{"formula": "trigonal SrCrAsO6", "sg": "P312, No. 149", "xc": "r2SCAN+U", "specific heat c_v at 298 K [kJ/(kg K)]": 0.523}
{"formula": "LaY2ScSe6", "sg": "R3", "xc": "r2SCAN+rVV10", "specific heat c_v at 298 K [kJ/(kg K)]": 0.287}
{"formula": "trigonal HgAs2O6", "sg": "P-31m, No. 162", "xc": "r2SCAN", "specific heat c_v at 298 K [kJ/(kg K)]": 0.355}
{"formula": "YSb3S6", "sg": "P21/m", "xc": "r2SCAN+rVV10", "specific heat c_v at 298 K [kJ/(kg K)]": 0.357}
{"formula": "CsErS2", "sg": "R-3m", "xc": "r2SCAN+rVV10", "specific heat c_v at 298 K [kJ/(kg K)]": 0.259}
{"formula": "Mg2MnSc2S6", "sg": "C2/m", "xc": "r2SCAN", "specific heat c_v at 298 K [kJ/(kg K)]": 0.644}
{"formula": "monoclinic Cu2Ge(PO4)2(OH)2·4H2O", "sg": "P2_1/c, No. 14", "xc": "r2SCAN", "specific heat c_v at 298 K [kJ/(kg K)]": 0.808}
{"formula": "monoclinic DyMoO4Cl", "sg": "C2/m, No. 12", "xc": "r2SCAN", "specific heat c_v at 298 K [kJ/(kg K)]": 0.384}
{"formula": "monoclinic BaTeSe", "sg": "Cc, No. 9", "xc": "r2SCAN+rVV10", "specific heat c_v at 298 K [kJ/(kg K)]": 0.213}
{"formula": "CaHfO3", "sg": "R-3", "xc": "r2SCAN", "specific heat c_v at 298 K [kJ/(kg K)]": 0.368}
{"formula": "tetragonal ZnTiN2", "sg": "I-42d, No. 122", "xc": "r2SCAN", "specific heat c_v at 298 K [kJ/(kg K)]": 0.516}
{"formula": "RbNdSe2", "sg": "R-3m", "xc": "r2SCAN+rVV10", "specific heat c_v at 298 K [kJ/(kg K)]": 0.251}
{"formula": "triclinic MgCoGe2O6", "sg": "P-1, No. 2", "xc": "r2SCAN+U", "specific heat c_v at 298 K [kJ/(kg K)]": 0.558}
{"formula": "monoclinic CaAl2O4", "sg": "P2_1/m, No. 11", "xc": "r2SCAN", "specific heat c_v at 298 K [kJ/(kg K)]": 0.756}
{"formula": "half-Heusler DyPtSb", "xc": "r2SCAN", "specific heat c_v at 298 K [kJ/(kg K)]": 0.152}
{"formula": "tetragonal Ba9Ge4O", "sg": "I4/m, No. 87", "xc": "r2SCAN", "specific heat c_v at 298 K [kJ/(kg K)]": 0.222}
{"formula": "triclinic ZnSnP2O7", "sg": "P-1, No. 2", "xc": "r2SCAN", "specific heat c_v at 298 K [kJ/(kg K)]": 0.514}
{"formula": "ErCrO4", "sg": "I41/a", "xc": "r2SCAN+U", "specific heat c_v at 298 K [kJ/(kg K)]": 0.392}
{"formula": "triclinic CdV2(P2O7)2", "sg": "P-1, No. 2", "xc": "r2SCAN+U", "specific heat c_v at 298 K [kJ/(kg K)]": 0.597}
{"formula": "tetragonal Y2Cu2O2TeS", "sg": "P4mm, No. 99", "xc": "r2SCAN", "specific heat c_v at 298 K [kJ/(kg K)]": 0.357}
{"formula": "LiUO2(BO3)", "sg": "P21/c", "xc": "r2SCAN", "specific heat c_v at 298 K [kJ/(kg K)]": 0.410}
{"formula": "tetragonal YScO2S", "sg": "P4mm, No. 99", "xc": "r2SCAN", "specific heat c_v at 298 K [kJ/(kg K)]": 0.511}
{"formula": "monoclinic LiGaAs2O7", "sg": "C2, No. 5", "xc": "r2SCAN", "specific heat c_v at 298 K [kJ/(kg K)]": 0.579}
{"formula": "trigonal Ba2SrBi2", "sg": "P-3m1, No. 164", "xc": "r2SCAN+rVV10", "specific heat c_v at 298 K [kJ/(kg K)]": 0.158}